First-principles data

compound; system; theory; remark; isotropic HFCC for lanthanum-139 [MHz]; b(¹³⁹La) (A∥ = a_iso + 2b) [MHz]
A-La2O3; Al replacing La, charge +1, spin 1/2, about Cs symmetry, nucleus: La with 7 O at 2.32 to 2.67 Å, 2.67 Å from the atom with the most spin; DD-PBE0 on HSE06 geometries; the isotropic part lacks core polarization; -1.37; 27.8